First-principles data

Compound; Symmetry; Functional; net magnetic moment μ [μB per atom]
Ba2VInAl2S8; P-42m; r²SCAN; 0.1